Calculated properties

At the r²SCAN level, TbInSiO5 [P212121, #19] shows a formation energy from the elements of -2.93 eV per atom.